{"compound": "HgTl intermetallic", "space_group": "Pm3̄m", "system": "(110) surface, 10.6 Å film", "method": "DFT-HSE06", "remark": "doubtful", "mean density of states in a window of roughly ±0.2 eV centred on E_F [states/eV per atom]": 0.429}